Simulation summary

According to HSE06 hybrid DFT, isoferroplatinum (FePt3) (remark: not the ground state) has an average DOS within approximately ±0.2 eV of the Fermi level of 0.335 states/eV per atom, an electron spin polarization in an energy window around EF of -22.31 % and a largest atomic spin magnetic moment of 3.852 Bohr magnetons. In the lab, it shows an ordered moment of 3.3 μB (Cu3Au type, for Fe, 0 K, saturation moment).
At the r2SCAN meta-GGA level, the La-Au-Zn compound LaAu4Zn (space group No. 216) (same cell size and shape as LaPt4Zn) shows an average DOS within approximately ±0.2 eV of the Fermi level of 0.484 states/eV per atom, an intraband plasma frequency ωp (isotropic average) of 3.284 eV and a directionally averaged resistivity–mean free path product of 17.81 10⁻¹⁶ Ω m².
According to HSE06 hybrid DFT, the Ca-Sc-Cu-Pb compound CaScCu2Pb2 (space group No. 164) ((0001)-plane biaxial strain: +1%) has an average DOS within approximately ±0.2 eV of the Fermi level of 0.339 states/eV per atom and a mean in-plane normal stress in the tension-positive convention of 1.498 GPa.
According to DFT (PBEsol), YPd (space group Cmcm) has an average DOS within approximately ±0.2 eV of the Fermi level of 0.677 states/eV per atom and a Fermi velocity averaged over the Fermi surface of 4.656 10⁵ m/s.
At the HSE12s+SOC level, Cu2ZrP2 (space group P-3m1) shows an average DOS within approximately ±0.2 eV of the Fermi level of 0.085 states/eV per atom.
According to r2SCAN+rVV10, LaGe2 (space group I41/amd) (on the lattice of LaSi2) has an average DOS within approximately ±0.2 eV of the Fermi level of 0.416 states/eV per atom.
According to HSE06 hybrid DFT, hafnium cobalt silicide (Hf4CoSi) (space group No. 97) (same cell size and shape as Ta4CoSi) has an average DOS within approximately ±0.2 eV of the Fermi level of 0.600 states/eV per atom.
At the MS2 level, CaCdCu4 (space group F-43m) shows an average DOS within approximately ±0.2 eV of the Fermi level of 0.569 states/eV per atom.
At the HSE06 hybrid DFT level, yttrium rhodium carbide (YRhC2) (space group No. 38) (ε_[010] = -2%, uniaxial) shows an average DOS within approximately ±0.2 eV of the Fermi level of 0.119 states/eV per atom, a strain energy of 3.617 meV/atom and a tension-positive uniaxial stress of -4.448 GPa.
At the DFT (PBEsol) level, the Y-Rh-Cu compound Y2Rh3Cu (space group No. 166) shows an average DOS within approximately ±0.2 eV of the Fermi level of 0.747 states/eV per atom, a modulus of rigidity (Hill average) of 54.07 GPa, a Hill-averaged Young's modulus of 145.3 GPa, a C11 of 243.7 GPa, a C12 of 115.2 GPa and a C13 of 106.8 GPa.
At the DFT (PBEsol) level, the Ta-Nb-Pt compound TaNbPt3 (space group No. 63) (remark: doubtful) shows an average DOS within approximately ±0.2 eV of the Fermi level of 0.597 states/eV per atom.
At the r2SCAN+rVV10 level, OsGaTl (space group I4mm) shows an average DOS within approximately ±0.2 eV of the Fermi level of 0.193 states/eV per atom and a Fermi velocity averaged over the Fermi surface of 4.967 10⁵ m/s.
According to r2SCAN meta-GGA, the La-Ag-Al compound LaAg2Al2 (space group No. 139) (at 6 GPa) has an average DOS within approximately ±0.2 eV of the Fermi level of 0.547 states/eV per atom.
At the WC level, IrRuCuAl (space group F-43m) shows an average DOS within approximately ±0.2 eV of the Fermi level of 1.161 states/eV per atom and a Fermi velocity averaged over the Fermi surface of 3.361 10⁵ m/s.
According to r2SCAN+rVV10, gold ruthenium bromide (Au2RuBr6) (space group No. 148) (same cell size and shape as Ag2RuBr6) has an average DOS within approximately ±0.2 eV of the Fermi level of 0.708 states/eV per atom, an electron spin polarization in an energy window around EF of -59.36 % and a largest atomic spin magnetic moment of 0.707 Bohr magnetons.
According to r2SCAN meta-GGA, the Zr-V-W compound ZrV4W (space group No. 216) (same cell size and shape as TiV4W) has an average DOS within approximately ±0.2 eV of the Fermi level of 1.306 states/eV per atom, an intraband plasma frequency ωp (isotropic average) of 2.975 eV and a directionally averaged resistivity–mean free path product of 10.88 10⁻¹⁶ Ω m².
According to r2SCAN meta-GGA, Cu2ZnAl (space group Fm-3m) (on the lattice of Ir2ZnAl) has an average DOS within approximately ±0.2 eV of the Fermi level of 0.174 states/eV per atom, a Fermi velocity averaged over the Fermi surface of 14.39 10⁵ m/s, an intraband plasma frequency ωp (isotropic average) of 8.379 eV and a directionally averaged resistivity–mean free path product of 9.970 10⁻¹⁶ Ω m².
According to SCAN, Pb3Ge5 (space group Pmm2) (on the lattice of Sn3Ge5) has an average DOS within approximately ±0.2 eV of the Fermi level of 0.135 states/eV per atom.
At the DFT-LDA level, aluminum germanide (Al8Ge) (space group No. 139) shows an average DOS within approximately ±0.2 eV of the Fermi level of 0.403 states/eV per atom.
According to r2SCAN meta-GGA, the W-Nb-Mo compound W4Nb3Mo (space group No. 8) ((001)-plane biaxial strain: -0.75%) has an average DOS within approximately ±0.2 eV of the Fermi level of 0.464 states/eV per atom, a strain energy of 2.152 meV/atom and a mean in-plane normal stress in the tension-positive convention of -2.727 GPa.
At the MS0 level, the Ta-Cu-Al compound TaCu5Al4 (space group No. 123) (same cell size and shape as TaRu5Al4) shows an average DOS within approximately ±0.2 eV of the Fermi level of 0.256 states/eV per atom.
At the r2SCAN+rVV10 level, In2Ga3AsBi4 (space group No. 44) shows an average DOS within approximately ±0.2 eV of the Fermi level of 0.077 states/eV per atom.
According to BEEF-vdW, scandium hafnium nitride (Sc2Hf3N4) (space group No. 164) has an average DOS within approximately ±0.2 eV of the Fermi level of 0.306 states/eV per atom.
According to TPSS, Hf3NbCN3 (space group No. 156) (same cell size and shape as Hf3ZrCN3) has an average DOS within approximately ±0.2 eV of the Fermi level of 0.232 states/eV per atom.